First-principles data

Crystal & System & Functional & Remark & Result \\
\hline
TeO$_2$(101) covered by Ni$_3$Ge(111) & - & r2SCAN+rVV10 with HSE06 band edges & this method failed a lab check: a barrier's change between two metals on one substrate & Φ$_{Bn}$ 1.66 eV; Φ$_{Bp}$ 2.47 eV \\
film of In$_6$WO$_{12}$(0001) on Mg$_2$Sn(111) & - & r2SCAN+rVV10 with HSE06 band edges & - & hole barrier from In$_6$WO$_{12}$ into Mg$_2$Sn -4.15 eV; electron barrier from Mg$_2$Sn into In$_6$WO$_{12}$ -0.47 eV \\
Sn(100) on a fluorite-type ThO$_2$(110) substrate & - & r2SCAN+rVV10 & this method failed a lab check: a work of adhesion's change between two substrates & work of separation W$_{sep}$ 0.87 J/m^2; interfacial work of adhesion (bounded above by 2γ of the metal) 0.87 J/m^2; contact angle 63 degrees \\
N-terminated diamond(100) with a HfOs overlayer & - & r2SCAN with HSE06 band edges & this method failed its lab check & Φ$_{Bn}$ 3.28 eV; Φ$_{Bp}$ 2.02 eV \\
4H-SiC–a-Y$_2$Zr$_2$O$_7$ interface & - & r2SCAN with hybrid band edges & a learned potential made the glass; this method failed a lab check: barrier for electrons & conduction band offset (barrier for electrons) 0.149 eV \\
SrNiF$_6$(10$\bar{1}$0)/CdAs$_2$O$_6$(10$\bar{1}$0) junction & - & r2SCAN+rVV10 & - & work of separation W$_{sep}$ 0.37 J/m^2; closest atomic contact across the interface 2.49 Å; interface dipole -0.35 eV \\
BAs(110) with a Ba overlayer & - & r2SCAN with HSE06 band edges & this method failed a lab check: a barrier's change between two contacts on one III–V crystal; this method failed a lab check: a barrier's change between two nitrides or other such compounds on Si or Ge & Φ$_{Bn}$ 1.42 eV; Φ$_{Bp}$ 0.34 eV \\
amorphous SiO$_2$/predominantly crystalline HfO$_2$ with an oxide layer of 75% zirconium and 25% yttrium & - & r2SCAN with HSE06's opening & a learned potential made the glass & theoretical E$_g$(slab) 4.957 eV \\
P4/nmm NdOCl(001) on F-43m ZnTe(100) & - & r2SCAN+rVV10 & - & work of separation W$_{sep}$ 0.20 J/m^2; closest atomic contact across the interface 2.92 Å; interface dipole -0.38 eV \\
Nb$_3$Te(100)/hexagonal GaN(11$\bar{2}$0) junction & - & r2SCAN+rVV10 & - & closest atomic contact across the interface 1.96 Å; interface dipole -0.85 eV \\
a-ZrO$_2$/crystalline Hf$_3$Lu interface, interfacial oxygen 2 nm⁻² & - & r2SCAN with HSE06 band edges & a learned potential made the glass; doubtful & Φ$_{Bp}$ 4.284 eV \\
monolayer BiOCl on 1T-TaS2 & - & r2SCAN+rVV10 with HSE06 band edges & this method failed a lab check: a barrier's change between two contacts, against spectra & Φ$_{Bp}$ 2.891 eV \\
In$_x$Ga$_{1-x}$P (x = 0.6875)/InP heterojunction, (110) orientation, at the in-plane lattice constant of InP & - & HSE06 with spin–orbit coupling & - & electron barrier from In$_{0.6875}$Ga$_{0.3125}$P into InP 0.047 eV; hole barrier from In$_{0.6875}$Ga$_{0.3125}$P into InP 0.108 eV; theoretical E$_g$(In$_{0.6875}$Ga$_{0.3125}$P) 1.230 eV; theoretical E$_g$(InP) 1.384 eV \\
MoSSe/WTeSe bilayer & - & r2SCAN+rVV10 with HSE06 band edges & this method failed a lab check: barrier for holes & hole barrier from WTeSe into MoSSe 0.196 eV \\
Zn0.25Cd0.5Mg0.25S/Hg0.1875Mg0.8125S on Hg0.1875Mg0.8125S(001) & - & HSE06 with spin–orbit coupling & - & electron barrier from Zn$_{0.25}$Cd$_{0.5}$Mg$_{0.25}$S into Hg$_{0.1875}$Mg$_{0.8125}$S 0.131 eV; hole barrier from Zn$_{0.25}$Cd$_{0.5}$Mg$_{0.25}$S into Hg$_{0.1875}$Mg$_{0.8125}$S 0.238 eV; theoretical E$_g$(Zn$_{0.25}$Cd$_{0.5}$Mg$_{0.25}$S) 2.831 eV; theoretical E$_g$(Hg$_{0.1875}$Mg$_{0.8125}$S) 3.200 eV \\
S substituting for Ge at the interface between GaAs and the Ge(110) substrate & 1.46×10¹⁴ per cm² & r2SCAN & another sort of site lies lower & substitutional impurity energy in the bulk of the germanium, referenced to the principal interfacial site 0.49 eV; ΔE (interstitial in Ge bulk minus main interface site) 0.37 eV; energy on the substitutional site in the fourth atomic layer of Ge relative to the main interface site 0.56 eV; energy change on moving the impurity from the main interface site to a substitutional site in the second atomic layer of Ge 0.40 eV; energy difference ΔE for Ge-site substitution in the first Ge atomic layer, measured from the main interface site 0.00 eV \\
SiGe(100) with a Zr$_3$Ga$_2$ overlayer & - & r2SCAN & - & interfacial energy -0.02 J/m^2 \\
Fm-3m PrN(100) on Fm-3m GeTe(100) & - & r2SCAN+rVV10 & - & work of separation W$_{sep}$ 0.92 J/m^2; closest atomic contact across the interface 1.86 Å; interface dipole -1.43 eV \\
indium impurity on the Si site at a rough Si(001)/SiO$_2$ interface & 0.42×10¹⁴ per cm² & r2SCAN & includes band bending; an idealized interface; this method failed its lab check & electron potential energy step due to the dopant, SiO$_2$ side minus Si side 0.16 eV \\
GaN–a-Ca$_{0.7}$Si$_{0.3}$O$_{0.95}$N$_{0.24}$ interface & - & r2SCAN with hybrid band edges & a learned potential made the glass & valence band offset (barrier for holes) 0.144 eV \\
Si(111) with a Pt$_2$Ge overlayer & - & r2SCAN & - & interfacial energy -1.56 J/m^2 \\
I4mm Pb2ZrTiO6(110) [perovskite (100)] on P4/nmm LaOF(001) & - & r2SCAN+rVV10 with HSE06 band edges & - & hole barrier from Pb$_2$ZrTiO$_6$ into LaOF 0.12 eV \\
LaRu2 on ZnO(10-10) & - & r2SCAN & - & interfacial energy -2.83 J/m^2 \\
SiGe(100) with a ZrIr$_2$ overlayer & - & r2SCAN with HSE06 band edges & this method failed its lab check & Φ$_{Bn}$ 0.50 eV; Φ$_{Bp}$ 0.54 eV \\